Computed values

formula, symmetry, case, functional, surface energy [J/m2]
NbVMn₆, "P4/mmm, #123", (201) surface, DFT (r2SCAN), 1.97
Sc₃Co₄Pd₂In₃, "P-3m1, #164", (11-20) surface, DFT (r2SCAN), 1.55
NdMn₂SnSi, "I4mm, #107", (112) surface, DFT (r2SCAN), 1.14
CaMnZnP2, P3m1, (11-20) surface, DFT (r2SCAN), 0.98
Li₆Nb₄Mn₅H₃₀, "Imm2, #44", (010) surface, DFT (r2SCAN), 0.87
LaWO₃, "Pnma, #62", (010) surface, DFT (r2SCAN), 1.40
NbO(PO₄), "P4₁2₁2, #92", (201) surface, DFT (r2SCAN), 0.98
AgFe2OF5, Pmma, (121) surface, r²SCAN+U, 0.64
RbTlBr₄, "I4₁/a, #88", (112) surface, r²SCAN+rVV10, 0.16
CaBe₅P₄, "P2/m, #10", (101) surface, DFT (r2SCAN), 0.66
HfO2, P42/nmc, (101) surface, DFT (r2SCAN), 1.31
ScMnAl₂Si₂, "P6₃/mmc, #194", (10-10) surface, DFT (r2SCAN), 1.66